First-principles data

compound; symmetry; case; functional; remark; result
beta-Si3N4; -; magnesium–hydrogen defect pair (Mg_Si–H_i), charge 0, spin 1/2, about Cs symmetry, nucleus: Si with 4 N at 1.71 to 1.73 Å, 1.73 Å from the atom with the most spin; DD-PBE0 on HSE06 geometries; -; integrated spin magnetization in the atom's Voronoi volume 0.006 electrons
gas-phase reaction ScCl2(SH) → ScCl2 + SH; -; -; a collision-limit estimate on PBE0-D3(BJ); not checked against measurements; "upper bound on log10(k∞/s⁻¹) at 200 °C -24.4; upper bound on log10(k∞/s⁻¹) at 300 °C -17.1; upper bound on log10(k∞/s⁻¹) at 400 °C -12.0"
cleavage of hydrogen from surface-bound CH2NCH, with CH2NC and H both staying adsorbed, on NiSi2(111) terminated by silicon; -; -; rev-vdW-DF2; "this method missed its lab check; the surface itself rearranges"; forward activation barrier from the adsorbed reactant 1.27 eV
bare W(110) versus amorphous SiO2 with 4.1 OH per nm²; -; "initial uptake of HfCl4 after the inhibitor trimethoxy(propyl)silane (100 Pa; a full layer wherever it stays), precursor at 10 Pa"; transition-state theory on r²SCAN+rVV10 (no better than guessing on published processes); "this method missed its lab check on sticking probabilities; first steps on ideal surfaces, not a film's selectivity; one patch of a glass that a learned potential made; the slab has a lower form; this approach missed its lab check on selectivity"; log10 uptake rate on W(110) minus log10 uptake rate on SiO2 at 150 °C 0.0
amorphous SiOCN network in which 11% of the atoms are hydrogen (simulation cell Si40O40N18C10H14); -; one Ar atom, at one cell's bottleneck, in a ring of 8 Si, 1 C, 2 N and 5 O atoms, centred 2.12 Å from the nearest atom of the undisturbed glass, closest contact Ar to H 2.34 Å, at the transition state; r²SCAN+rVV10; the glass is a bond-switching model; "Bader charge on Ar -0.01 e; max. atomic displ. (host atoms) 0.27 angstrom; glass strain energy 0.14 eV"
the gas-phase ion-pair formation e⁻ + SiMe2(nBu) → SiMe(nBu)⁺ + CH3⁻ + e⁻; -; -; ωB97M-V//ωB97X-D3(BJ); not checked against measurements; minimum energy thermochemically required for the reaction at 0 K 9.71 eV
bare Ir(111); -; "surface Ir atom (bonded to 9 Ir, and to Ga of the adsorbate; level with the adsorbate-free surface's top heavy atom; one of 3 alike) beside the adsorbed product of the step GaMe3 → GaMe2* + Me*, coverage 0.98 per nm²"; r²SCAN+rVV10; the product may have lower forms; "d_min(Ir–Ir) 2.68 angstrom; Ir-Ir bond length (max) 2.74 angstrom; bond length between surface Ir and adsorbate Ga 2.65 angstrom"
free-standing α-PbO2-type (Pbcn) TiO2(001) slab with 4 cation layers; -; indices based on a 4.5 × 5.5 × 4.9 Å unit cell, bare surfaces; one-shot HSE06 on r²SCAN+rVV10 orbitals and geometries; "not checked against measurements; these methods wrongly put other TiO2 phases below rutile"; "ΔE vs. bulk rutile (P42/mnm) 428.6 meV per cation; excess energy of the underlying bulk polymorph over bulk rutile (P42/mnm) -8.7 meV per cation"
gaseous CHF2⁻; -; singlet, anion of: difluoromethyl radical; ωB97X-D3(BJ); -; "distance between the carbon and hydrogen atoms 1.119 angstrom; distance between the central C atom and a coordinating F atom 1.464 angstrom; θ(F–C–F) 101 deg; F–C–H interatomic angle 99 deg"
HfO2 (polar orthorhombic, No. 29) doped with La on 3.12% of cation sites and F on 1.56% of anion sites; -; stress-free, one Hf31LaO63F SQS, homogeneous ferroelectric reversal, oxygen shifting across the cation planes via the Pbcm phase; r2SCAN; not checked against measurements; "energy barrier for polarization reversal 171.3 meV per formula unit; energy difference between the reversed and initial states at fixed dopant positions -0.1 meV per formula unit; spontaneous polarization P_s (half the switched charge along c) 67.9 μC cm⁻²"
an isolated pair of neutral Ne and Rb atoms; -; lowest electronic state found, the interaction energy over the bare nuclei's repulsion; scalar-relativistic r²SCAN; not checked against measurements; Coulomb screening factor for atoms 3 Å apart 2.9e-05
aqueous equilibrium [Au(H2O)2]⁺ + SO4²⁻ ⇌ [Au(SO4)(H2O)]⁻ + H2O; -; ligand, in any protonation state: sulfate; ωB97M-V/SMD//B3LYP-D4 with 12 explicit outer waters; "this method missed its lab check; the method's mean absolute error on like measurements is 1.8 log units"; "log₁₀ K_bind (25 °C) 3.9; standard-state reaction Gibbs free energy (25 °C) -22.5 kJ mol⁻¹"
HCl/a-HfO2 at 1.7 HCl adsorbed per nm², with 6.7 OH per nm² before adsorption; -; reaction HCl(g) → HCl(surface, split or whole), surface unit cell of 1.20 nm²; HSE06//r²SCAN+rVV10; "not checked against measurements; one patch of a glass that a learned potential made"; "mean energy of reaction for building up this coverage from zero -1.22 eV; incremental reaction energy, averaged from 0.8 per nm² up to this coverage -1.20 eV"
clean copper (100) surface; -; ordered monolayer of the amine C4H11N (R-NH2 → RNH2*, R = butyl), molecular coverage 3.94 nm⁻², 1 per periodic cell; r²SCAN+rVV10 on rev-vdW-DF2 geometries; not checked against measurements; "SAM formation energy per molecule vs the unfunctionalized surface and gas-phase precursor (negative if exothermic) -1.12 eV; work function of the unfunctionalized surface 4.66 eV"
surface vacancy on fcc Al(331); -; ideal unreconstructed surface, larger cell, N_sites = 135; PBEsol; not checked against measurements; formation energy referenced to the bulk 0.13 eV
Nb(110) with 3.3 F per nm² on its terrace; -; etch step *NbOF2 + *F → NbOF3(g) (the Nb is an adatom, and takes F from the terrace), 1.23 nm² cell; r²SCAN+rVV10; "not checked against measurements; its electronic state is in doubt"; "barrier height 0.66 eV; backward barrier from the adsorbed product state 0.21 eV; effective barrier including desorption, defined as the largest rise from any state to a later state 3.91 eV"
Co; P6_3/mmc, #194; freestanding 1.39 nm (0001) film, 7 monolayers; PBEsol; this method missed its lab check on elements' work functions; work function Φ 5.11 eV
Si; Fd-3m; Ni on Si's site at the 90° Shockley partial, Burgers vector 1/6⟨112⟩, line along ⟨110⟩, glide plane (111), core structure: glide set, with the double-period reconstruction, one defect per 15.4 Å of line; HSE06 on r²SCAN geometries; not checked against measurements; ε(-1/-2) − E_VBM in the bulk 1.09 eV
the gas-phase dissociative electron attachment e⁻ + SiMe3(OtBu) → SiMe2(OtBu) + CH3⁻; -; -; ωB97M-V//ωB97X-D3(BJ); not checked against measurements; minimum energy thermochemically required for the reaction at 0 K 3.99 eV
the gas-phase dissociation AlH(OH)2⁺ → AlH(OH)⁺ + OH; -; -; ωB97M-V//ωB97X-D3(BJ); "not checked against measurements; a structure keeps a stray imaginary mode"; ΔE_diss(0 K) 1.83 eV
am-In2O3; -; "O atom (bonded to 4 In; 2.60 Å from the defect) at an O vacancy holding two H (charge 0; as two H on metals; the missing O was bonded to 4 In; nearest metals In at 1.8 Å, In at 2.4 Å, In at 2.5 Å, In at 3.1 Å and In at 3.7 Å)"; HSE06 on r²SCAN geometries; "such values missed their lab check; a learned potential made the glass"; ¹⁷O C_Q -2.07 MHz
wurtzite AlN doped with 16.7% Sc on the cation sites, with the dopants aligned in continuous columns along the c axis; -; mechanically free, Al40Sc8N48 cell, homogeneous polarity inversion along the layered hexagonal pathway; r²SCAN+rVV10; "this method missed its lab check; real films switch at far lower fields"; "forward-switching intrinsic E_c, from the steepest gradient of the energy–polarization path 23.9 MV/cm; intrinsic coercive field from the maximum slope of the switching path, backward 23.9 MV/cm"
gas-phase reaction AlI → Al + I; -; -; a collision-limit estimate on r²SCAN-D4//PBE0-D3(BJ) with Lindemann falloff; not checked against measurements; decadic logarithm of the maximum rate coefficient in s⁻¹ at 300 °C in 100 Pa of N2 -24.9
amorphous SiO2 on amorphous InGaZnO4; -; "In atom (bonded to 5 O at 1.98 to 2.43 Å; 3.3 Å from the defect's centre; 0.7 Å into the amorphous SiO2 from the interface) at an O vacancy (charge 0; 1.3 Å into the amorphous InGaZnO4 from the interface) in a stack"; r²SCAN ΔSCF on HSE06 geometries; "atoms' shifts narrowly missed their lab check; one small model of the interface; includes a wider rearrangement of the stack; includes this model's interface dipole"; In 3d binding energy shift relative to the average inside the defect-free amorphous InGaZnO4 0.56 eV